MS2 predicts that InB₂P₂Sb [P3m1] (remark: doubtful: it includes the strain energy of another functional's geometry) has a heat of formation of 0.20 eV per atom.

r²SCAN predicts that ScB₂C [Pmma] has a heat of formation of -0.54 eV per atom.